Computed values

the aqueous conversion of [Cu(C3H4N2)(OH)(H2O)3]⁺ (square pyramidal, doublet, ligand bound by 1 ring N, protonated at ring N) to [Cu(C3H4N2)(OH)(H2O)2]⁺ (square planar, doublet, ligand bound by 1 ring N, protonated at ring N) (balanced by liquid water; ligand, in any protonation state: pyrazole) was studied in PBE0-D3(BJ)/SMD//B3LYP-D4 with no outer waters (remark: not checked against measurements), where its standard Gibbs energy change (ΔG°, 25 °C) equals 2.8 kJ mol⁻¹.

Within LC-ωPBE-D3(BJ)/SMD//B3LYP-D4 with no outer waters, the aqueous conversion of [Ni(SO3)(H2O)5] (octahedral, triplet, ligand bound by 1 O) to [Ni(SO3)(H2O)4] (octahedral, triplet, ligand bound by 2 O) (balanced by liquid water; ligand, in any protonation state: sulfite) (remark: not checked against measurements) is found to have a standard Gibbs energy change (ΔG°, 25 °C) of 3.4 kJ mol⁻¹.

Within LC-ωPBE-D3(BJ)/SMD//B3LYP-D4 with no outer waters, the aqueous conversion of [TeCl(OH)3(H2O)2] (distorted octahedral, singlet) to [TeCl(OH)3(H2O)] (square pyramidal, singlet) (equation balanced using liquid H2O) (remark: not checked against measurements) is found to have a standard Gibbs energy change (ΔG°, 25 °C) of -12.1 kJ mol⁻¹.

the aqueous conversion of [Ni(C6H15NO3)(H2O)2]²⁺ (octahedral, triplet, ligand bound by 3 alcohol OH and 1 amine N, protonated at coordinated alcohol O ×3) to [Ni(C6H15NO3)(H2O)4]²⁺ (octahedral, triplet, ligand bound by 1 alcohol OH and 1 amine N, protonated at alcohol O ×2 and coordinated alcohol O) (balanced by liquid water; ligand, in any protonation state: triethanolamine) was studied in ωB97M-V/SMD//B3LYP-D4 with no outer waters (remark: not checked against measurements), where its standard Gibbs energy change (ΔG°, 25 °C) equals 36.9 kJ mol⁻¹.

Within LC-ωPBE-D3(BJ)/SMD//B3LYP-D4 with no outer waters, the aqueous conversion of [Ru(C6H5O7)(OH)(H2O)2]⁻ (octahedral, doublet, ligand bound by 1 alcohol O and 2 carboxyl O, protonated at carboxyl O) to [Ru(C6H4O7)(H2O)3]⁻ (octahedral, doublet, ligand bound by 1 alcohol O and 2 carboxyl O) (balanced by liquid water; ligand, in any protonation state: citrate) (remark: not checked against measurements) is found to have a standard Gibbs energy change (ΔG°, 25 °C) of 18.6 kJ mol⁻¹.

Within r²SCAN-D4/SMD//B3LYP-D4 with no outer waters, the aqueous conversion of [BaF(OH)(H2O)7] (distorted tricapped trigonal prismatic, singlet) to [BaF(OH)(H2O)5] (capped trigonal prismatic, singlet) (equation balanced using liquid H2O) (remark: not checked against measurements) is found to have a standard Gibbs energy change (ΔG°, 25 °C) of -3.7 kJ mol⁻¹.

the aqueous conversion of [NiCl3(H2O)3]⁻ (octahedral, triplet) to [NiCl3(H2O)2]⁻ (square pyramidal, triplet) (balanced by liquid water) was studied in PBE0-D3(BJ)/SMD//B3LYP-D4 with no outer waters (remark: not checked against measurements), where its standard Gibbs energy change (ΔG°, 25 °C) equals 3.2 kJ mol⁻¹.

the aqueous conversion of [Ce(C2O4)(H2O)6]²⁺ (square antiprismatic, singlet, ligand bound by 2 carboxyl O) to [Ce(C2HO4)(OH)(H2O)6]²⁺ (dodecahedral, singlet, ligand bound by 1 carboxyl O, protonated at carboxyl O) (balanced by liquid water; ligand, in any protonation state: oxalate) was studied in PBE0-D3(BJ)/SMD//B3LYP-D4 with no outer waters (remark: not checked against measurements), where its standard Gibbs energy change (ΔG°, 25 °C) equals 18.1 kJ mol⁻¹.

the aqueous conversion of [Pb(C4H4O6)(H2O)] (distorted seesaw, singlet, ligand bound by 1 alcohol OH and 2 carboxyl O, protonated at alcohol O and coordinated alcohol O) to [Pb(C4H4O6)(H2O)3] (square pyramidal, singlet, ligand bound by 2 carboxyl O, protonated at alcohol O ×2) (balanced by liquid water; ligand, in any protonation state: L-tartrate) was studied in ωB97M-V/SMD//B3LYP-D4 with no outer waters (remark: not checked against measurements), where its standard Gibbs energy change (ΔG°, 25 °C) equals 17.2 kJ mol⁻¹.

Within r²SCAN-D4/SMD//B3LYP-D4 with no outer waters, the aqueous conversion of [Ga(H3SiO4)(OH)(H2O)4]⁺ (octahedral, singlet, ligand bound by 1 O, protonated at O ×3) to [Ga(H3SiO4)(OH)(H2O)3]⁺ (trigonal bipyramidal, singlet, ligand bound by 1 O, protonated at O ×3) (balanced by liquid water; ligand, in any protonation state: silicate) (remark: not checked against measurements) is found to have a standard Gibbs energy change (ΔG°, 25 °C) of 11.2 kJ mol⁻¹.

the aqueous conversion of [Zn(CH5N)(H2O)5]²⁺ (octahedral, singlet, ligand bound by 1 amine N) to [Zn(CH5N)(H2O)4]²⁺ (trigonal bipyramidal, singlet, ligand bound by 1 amine N) (balanced by liquid water; ligand, in any protonation state: methylamine) was studied in PBE0-D3(BJ)/SMD//B3LYP-D4 with no outer waters (remark: not checked against measurements), where its standard Gibbs energy change (ΔG°, 25 °C) equals 0.6 kJ mol⁻¹.

Within ωB97M-V/SMD//B3LYP-D4 with no outer waters, the aqueous conversion of [Hf(H3SiO4)(OH)(H2O)5]²⁺ (distorted pentagonal bipyramidal, singlet, ligand bound by 1 O, protonated at O ×3) to [Hf(H3SiO4)(OH)(H2O)4]²⁺ (octahedral, singlet, ligand bound by 1 O, protonated at O ×3) (balanced by liquid water; ligand, in any protonation state: silicate) (remark: not checked against measurements) is found to have a standard Gibbs energy change (ΔG°, 25 °C) of 4.3 kJ mol⁻¹.

the aqueous conversion of [Cu(CH4N2O)(H2O)2]⁺ (distorted T-shaped, singlet, ligand bound by 1 carbonyl O) to [Cu(CH4N2O)(H2O)3]⁺ (tetrahedral, singlet, ligand bound by 1 amide N) (balanced by liquid water; ligand, in any protonation state: urea) was studied in ωB97M-V/SMD//B3LYP-D4 with no outer waters (remark: not checked against measurements), where its standard Gibbs energy change (ΔG°, 25 °C) equals 18.5 kJ mol⁻¹.

the aqueous conversion of [Ga(C6H5O7)(H2O)3] (octahedral, singlet, ligand bound by 1 alcohol O and 2 carboxyl O, protonated at carboxyl O) to [Ga(C6H6O7)(OH)(H2O)] (trigonal bipyramidal, singlet, ligand bound by 1 alcohol OH and 2 carboxyl O, protonated at carboxyl O and coordinated alcohol O) (balanced by liquid water; ligand, in any protonation state: citrate) was studied in PBE0-D3(BJ)/SMD//B3LYP-D4 with no outer waters (remark: not checked against measurements), where its standard Gibbs energy change (ΔG°, 25 °C) equals 18.4 kJ mol⁻¹.

the aqueous conversion of [Ce(OH)(H2O)7]³⁺ (dodecahedral, singlet) to [Ce(OH)(H2O)6]³⁺ (pentagonal bipyramidal, singlet) (equation balanced using liquid H2O) was studied in ωB97M-V/SMD//B3LYP-D4 with no outer waters (remark: not checked against measurements), where its standard Gibbs energy change (ΔG°, 25 °C) equals 13.5 kJ mol⁻¹.

the aqueous conversion of [Zr(C2O4)(OH)2(H2O)3] (pentagonal bipyramidal, singlet, ligand bound by 2 carboxyl O) to [Zr(C2O4)(OH)2(H2O)2] (octahedral, singlet, ligand bound by 2 carboxyl O) (balanced by liquid water; ligand, in any protonation state: oxalate) was studied in ωB97M-V/SMD//B3LYP-D4 with no outer waters (remark: not checked against measurements), where its standard Gibbs energy change (ΔG°, 25 °C) equals 1.9 kJ mol⁻¹.

the aqueous conversion of [Ca(OH)2(H2O)6] (distorted dodecahedral, singlet) to [Ca(OH)2(H2O)4] (octahedral, singlet) (equation balanced using liquid H2O) was studied in ωB97M-V/SMD//B3LYP-D4 with no outer waters (remark: not checked against measurements), where its standard Gibbs energy change (ΔG°, 25 °C) equals 1.6 kJ mol⁻¹.

Within LC-ωPBE-D3(BJ)/SMD//B3LYP-D4 with no outer waters, the aqueous conversion of [In(HPO4)(H2O)5]⁺ (octahedral, singlet, ligand bound by 1 phosphoryl O, protonated at phosphoryl O) to [In(HPO4)(H2O)6]⁺ (pentagonal bipyramidal, singlet, ligand bound by 1 phosphoryl O, protonated at phosphoryl O) (balanced by liquid water; ligand, in any protonation state: phosphate) (remark: not checked against measurements) is found to have a standard Gibbs energy change (ΔG°, 25 °C) of 29.9 kJ mol⁻¹.

the aqueous conversion of [Mn(C3H4N2)(OH)(H2O)4]⁺ (octahedral, sextet, ligand bound by 1 ring N, protonated at ring N) to [Mn(C3H3N2)(H2O)5]⁺ (octahedral, sextet, ligand bound by 1 ring N) (balanced by liquid water; ligand, in any protonation state: pyrazole) was studied in ωB97M-V/SMD//B3LYP-D4 with 12 explicit outer waters and a learned potential's vibrations (remark: not checked against measurements; unsure by about 10 kJ/mol), where its standard Gibbs energy change (ΔG°, 25 °C) equals 12.0 kJ mol⁻¹.

Within PBE0-D3(BJ)/SMD//B3LYP-D4 with no outer waters, the aqueous conversion of [Ni(C6H5O7)(OH)(H2O)2]²⁻ (octahedral, triplet, ligand bound by 1 alcohol OH and 2 carboxyl O, protonated at coordinated alcohol O) to [Ni(C6H5O7)(OH)(H2O)3]²⁻ (octahedral, triplet, ligand bound by 1 alcohol OH and 1 carboxyl O, protonated at coordinated alcohol O) (balanced by liquid water; ligand, in any protonation state: citrate) (remark: not checked against measurements) is found to have a standard Gibbs energy change (ΔG°, 25 °C) of 29.6 kJ mol⁻¹.

Within r²SCAN-D4/SMD//B3LYP-D4 with no outer waters, the aqueous conversion of [In(C3H2O4)(H2O)4]⁺ (octahedral, singlet, ligand bound by 2 carboxyl O) to [In(C3H2O4)(H2O)5]⁺ (capped trigonal prismatic, singlet, ligand bound by 2 carboxyl O) (balanced by liquid water; ligand, in any protonation state: malonate) (remark: not checked against measurements) is found to have a standard Gibbs energy change (ΔG°, 25 °C) of 10.9 kJ mol⁻¹.

Within ωB97M-V/SMD//B3LYP-D4 with no outer waters, the aqueous conversion of [TaO(C2HO4)(C2O4)(H2O)2] (pentagonal bipyramidal, singlet, ligand bound by 4 carboxyl O, protonated at carboxyl O) to [Ta(C2O4)2(OH)(H2O)2] (pentagonal bipyramidal, singlet, ligand bound by 4 carboxyl O) (balanced by liquid water; ligand, in any protonation state: oxalate) (remark: not checked against measurements) is found to have a standard Gibbs energy change (ΔG°, 25 °C) of -5.8 kJ mol⁻¹.

Within PBE0-D3(BJ)/SMD//B3LYP-D4 with no outer waters, the aqueous conversion of [Co(C3H4N2)(OH)(H2O)4]⁺ (octahedral, quartet, ligand bound by 1 ring N, protonated at ring N) to [Co(C3H4N2)(OH)(H2O)2]⁺ (tetrahedral, quartet, ligand bound by 1 ring N, protonated at ring N) (balanced by liquid water; ligand, in any protonation state: imidazole) (remark: not checked against measurements) is found to have a standard Gibbs energy change (ΔG°, 25 °C) of -10.3 kJ mol⁻¹.

the aqueous conversion of [Co(C4H4O6)(H2O)4]⁺ (octahedral, singlet, ligand bound by 1 alcohol O and 1 carboxyl O, protonated at alcohol O and carboxyl O) to [Co(C4H5O6)(OH)(H2O)3]⁺ (octahedral, quintet, ligand bound by 1 alcohol OH and 1 carboxyl O, protonated at alcohol O, carboxyl O and coordinated alcohol O) (balanced by liquid water; ligand, in any protonation state: L-tartrate) was studied in PBE0-D3(BJ)/SMD//B3LYP-D4 with no outer waters (remark: not checked against measurements), where its standard Gibbs energy change (ΔG°, 25 °C) equals 12.1 kJ mol⁻¹.

the aqueous conversion of [Ni(C2H7O7P2)(H2O)5]⁺ (octahedral, triplet, ligand bound by 1 phosphoryl O, protonated at alcohol O and phosphoryl O ×3) to [Ni(C2H7O7P2)(H2O)4]⁺ (octahedral, triplet, ligand bound by 2 phosphoryl O, protonated at alcohol O and phosphoryl O ×3) (balanced by liquid water; ligand, in any protonation state: 1-hydroxyethane-1,1-diphosphonate) was studied in r²SCAN-D4/SMD//B3LYP-D4 with no outer waters (remark: not checked against measurements), where its standard Gibbs energy change (ΔG°, 25 °C) equals -4.9 kJ mol⁻¹.

Within PBE0-D3(BJ)/SMD//B3LYP-D4 with no outer waters, the aqueous conversion of [Ce(HO2)2(OH)(H2O)4] (roughly square antiprismatic, doublet, ligand bound by 2 O and 1 OH, protonated at O and coordinated O) to [Ce(HO2)2(OH)(H2O)] (trigonal prismatic, doublet, ligand bound by 2 O and 2 OH, protonated at coordinated O ×2) (balanced by liquid water; ligand, in any protonation state: peroxide) (remark: not checked against measurements) is found to have a standard Gibbs energy change (ΔG°, 25 °C) of -22.9 kJ mol⁻¹.

the aqueous conversion of [Ta(HPO4)(OH)3(H2O)2] (distorted octahedral, singlet, ligand bound by 1 phosphoryl O, protonated at phosphoryl O) to [Ta(HPO4)(OH)3(H2O)] (octahedral, singlet, ligand bound by 2 phosphoryl O, protonated at phosphoryl O) (balanced by liquid water; ligand, in any protonation state: phosphate) was studied in LC-ωPBE-D3(BJ)/SMD//B3LYP-D4 with no outer waters (remark: not checked against measurements), where its standard Gibbs energy change (ΔG°, 25 °C) equals -7.3 kJ mol⁻¹.

the aqueous conversion of [Mn(HO2)(H2O)5]⁺ (octahedral, sextet, ligand bound by 1 O, protonated at O) to [Mn(H2O2)(OH)(H2O)3]⁺ (trigonal bipyramidal, sextet, ligand bound by 1 OH, protonated at O and coordinated O) (balanced by liquid water; ligand, in any protonation state: peroxide) was studied in LC-ωPBE-D3(BJ)/SMD//B3LYP-D4 with no outer waters (remark: not checked against measurements), where its standard Gibbs energy change (ΔG°, 25 °C) equals 9.3 kJ mol⁻¹.

the aqueous conversion of [SiF(OH)4]⁻ (trigonal bipyramidal, singlet) to [SiOF(OH)2]⁻ (tetrahedral, singlet) (balanced by liquid water) was studied in ωB97M-V/SMD//B3LYP-D4 with no outer waters (remark: not checked against measurements), where its standard Gibbs energy change (ΔG°, 25 °C) equals 5.1 kJ mol⁻¹.

Within ωB97M-V/SMD//B3LYP-D4 with no outer waters, the aqueous conversion of [Cu(C6H5O7)(H2O)3]⁻ (octahedral, doublet, ligand bound by 1 alcohol OH and 2 carboxyl O, protonated at coordinated alcohol O) to [Cu(C6H5O7)(H2O)2]⁻ (square pyramidal, doublet, ligand bound by 1 alcohol OH and 2 carboxyl O, protonated at coordinated alcohol O) (balanced by liquid water; ligand, in any protonation state: citrate) (remark: not checked against measurements) is found to have a standard Gibbs energy change (ΔG°, 25 °C) of -0.7 kJ mol⁻¹.

Within r²SCAN-D4/SMD//B3LYP-D4 with no outer waters, the aqueous conversion of [Ba(C4H4O6)(H2O)7] (distorted bicapped square antiprismatic, singlet, ligand bound by 2 alcohol OH and 1 carboxyl O, protonated at coordinated alcohol O ×2) to [Ba(C4H4O6)(H2O)6] (capped square antiprismatic, singlet, ligand bound by 2 alcohol OH and 1 carboxyl O, protonated at coordinated alcohol O ×2) (balanced by liquid water; ligand, in any protonation state: L-tartrate) (remark: not checked against measurements) is found to have a standard Gibbs energy change (ΔG°, 25 °C) of -7.5 kJ mol⁻¹.

Within PBE0-D3(BJ)/SMD//B3LYP-D4 with no outer waters, the aqueous conversion of [Ta(C6H6O7)(OH)3(H2O)] (distorted octahedral, singlet, ligand bound by 1 alcohol O and 1 carboxyl O, protonated at carboxyl O ×2) to [Ta(C6H5O7)(OH)2(H2O)] (octahedral, singlet, ligand bound by 1 alcohol O and 2 carboxyl O, protonated at carboxyl O) (balanced by liquid water; ligand, in any protonation state: citrate) (remark: not checked against measurements) is found to have a standard Gibbs energy change (ΔG°, 25 °C) of 20.0 kJ mol⁻¹.